crystal, symmetry, case, functional, remark, result
Pb2ZrTiO6, R3m, interstitial Pt, G0W0 from r2SCAN + r2SCAN relaxation energies, "a lower state may be missing; spin-orbit coupling matters here, and is left out; less sure for a partly filled d or f shell; a charge may not be stable; the host's gap is unsure; not converged with the cell's size; not checked against measurements", ε(+3/+4) − E_v 1.16 eV; ε(+2/+3) − E_v 1.07 eV
amorphous indium-zinc oxide (2:1 In:Zn), -, "24 Zn atoms, undefected host, quenched structure no. 8", r²SCAN, not checked against measurements; a learned potential made the glass, "initial-state ΔBE(Zn 1s), avg. of the 19 atoms bonded to 4 O vs. avg. of all Zn 0.08 eV; initial-state ΔBE(Zn 1s), avg. of the 5 atoms bonded to 5 O vs. avg. of all Zn -0.29 eV"
reaction RhF5* → RhF4* + F* on Si-terminated MnP-type RhSi(011) (axes b < a < c) precovered with 7.6 F per nm², -, surface cell area 1.58 nm², rev-vdW-DF2, "this method missed its lab check on clean surfaces' barriers; the surface itself rearranges; the layer rearranges into a higher form than its reference, and a lower one may exist; the search may have missed a lower arrangement of the layer; the clean surface's value is doubtful", "transition-state energy relative to that on the clean surface, both referenced to the gas phase 2.84 eV"
monoclinic hafnium oxide, P2₁/c, "C-for-O substitution adjacent to a Ba-for-Hf substitution, charge +1, spin 1/2, on the O site with 3 Hf at a mean 2.08 Å, about C1 symmetry, nucleus: Hf with 6 O at 2.07 to 2.22 Å and 1 C at 2.37 Å, 2.37 Å from the atom with the most spin", HSE06, this charge is never the stable one; the isotropic part lacks core polarization, ¹⁷⁷Hf isotropic hyperfine parameter a_iso -15.2 MHz; dipolar ¹⁷⁷Hf hyperfine coupling constant T (A∥ = a_iso + 2T) 1.82 MHz
amorphous In-Ga-Zn-O (In:Ga:Zn = 2:2:1), -, "O atom (neighbours Ga at 1.95 Å (which has 5 O), Zn at 2.09 Å (5 O), In at 2.11 Å (5 O), In at 2.15 Å (6 O)), defect-free quenched configuration #6, spectral broadening 1 eV, measured ZnO peak used as the energy calibration standard", r2SCAN with half a core hole, not checked against measurements; a learned potential made the glass, oxygen K-edge photoabsorption cross section at peak 1 of 2 1.12 Mb; maximum cross-section σ_max of O K-edge absorption peak 2 of 2 1.28 Mb
gaseous CuCl, -, name: copper monochloride, binary-encounter-Bethe (BEB) theory on G0W0 levels//ωB97X-D3(BJ), not checked against measurements, maximum total electron-impact ionization cross section 6.90 Å²; electron energy at the ionization cross section maximum 104 eV
nickel, Fm3̄m, "open [112̄] step on the (111) surface, not reconstructed, height of one monolayer", RPBE on rescaled PBEsol geometries, not checked against measurements; fitted to a few narrow terraces, prefactor A of the repulsive energy per unit length A/w² between steps a distance w apart 131 meV Å
indium phosphide, -, "P antisite on the In site adjacent to a Cd-for-In substitution, q = +1, point group Cs", r²SCAN, further local modes may be missing, "mean P–P distance (defect P to 4 neighbours, 64-site cell, 1 k-point) 2.260 angstrom; total spin moment m_spin 0 μB"
SiO₂ on the polar planes of SiC (4H polytype), -, "Si atom (bonded to 1 O at 1.64 Å, 2 C at 1.90 to 1.98 Å and 1 Si at 2.40 Å; 1.9 Å from the defect's centre; 0.6 Å into the 4H-SiC from the interface at the Si face (0001) of 4H-SiC) at a C vacancy (charge -2; 1.3 Å into the 4H-SiC from the interface at the Si face (0001) of 4H-SiC) in a stack", r2SCAN ΔSCF on HSE06 geometries, atoms' shifts narrowly missed their lab check; one small model of the interface; the frozen core made Si's shifts 12% too large in test molecules, ΔBE(Si 2p) vs. the interior average of defect-free 4H-SiC -1.34 eV
orthorhombic Hf0.5Zr0.5O2 between TiN(111) electrodes with 5.6 more O per nm², -, Ti atom (bonded to 5 N at 2.04 to 2.14 Å; 2.2 Å from the defect's centre; 2.3 Å into the electrode from the electrode's outer plane that the polarization points towards) at an N vacancy (3.5 Å into the electrode from the electrode's outer plane that the polarization points towards) in a stack, r2SCAN ΔSCF, atoms' shifts narrowly missed their lab check; one small model of the interface; the oxide has a head-to-head domain wall, "E_B(Ti 2p, with defect) − E_B(Ti 2p, same atom without defect) -0.26 eV"
"AlN(0001), with three F for every four top Al atoms", -, "C atom (in C2H5; bonded to 2 H and C, and to Al of the surface) of reacted ZnEt2 (split into C2H5Zn (on F) and C2H5 (on Al)), coverage 1.00 per nm²", HSE06 ΔSCF on r2SCAN+rVV10 geometries, "its lab check passed, but had no case like this; the slab has an unscreened polarization field; the slab's own field lowers the top's lines by roughly 0.55 eV against the substrate's; other products may be lower", "C 1s BE (vs. E_vac of the adsorbate-free surface, one-point calibration to experiment) 289.00 eV"
diniobium nitride, P3̄1m, "lithium impurity atoms dissolved, chemical potentials bounded by the elemental phases or spontaneous vacancy formation, competing compounds not considered", r²SCAN, not checked against measurements, "equilibrium interstitial diffusion activation energy Q in the Nb-rich limit, measured from its lowest-energy site 3.88 eV; equilibrium interstitial diffusion activation energy Q in the N-rich limit, measured from its lowest-energy site 5.46 eV"